Computed values

According to DFT-r2SCAN, FeBrF2 in Immm has a r2SCAN saturation magnetization μ_0M_s of 0.00 T. According to DFT-r2SCAN, ZrSiO in No. 129 has a density of 5.66 g cm⁻³, an energy above the lowest-energy combination of other phases of 260 meV/atom, a cohesive energy per atom of 6.34 eV atom⁻¹ and a DOS(EF) of 0.18 per eV per atom. According to DFT-r2SCAN, K2Au4S3 in No. 121 has a density of 6.59 g cm⁻³, an energy above the lowest-energy combination of other phases of 46 meV/atom and a cohesive energy per atom of 3.29 eV atom⁻¹. According to HSE06 with spin-orbit coupling, CaCd2As2 in P-3m1 has a difference between the direct and fundamental band gaps (HSE06+SOC) of 0.00 eV and an Eg(HSE06) − Eg(HSE06+SOC) of 0.11 eV.